First-principles data

orthorhombic Au2Ge3Sr2 (space group Cmcm, #63) by r2SCAN+SOC => average DOS within approximately ±0.4 eV of the Fermi level 0.311 states/eV per atom
monoclinic Cu4Hf2Ni3 (space group C2/m, #12) by DFT-LDA => average DOS within approximately ±0.4 eV of the Fermi level 0.532 states/eV per atom
δ-Al3Pd2 by hybrid DFT (HSE06) => average DOS within approximately ±0.4 eV of the Fermi level 0.206 states/eV per atom
4H(b)-Se2Ta by HSE03 => average DOS within approximately ±0.4 eV of the Fermi level 0.479 states/eV per atom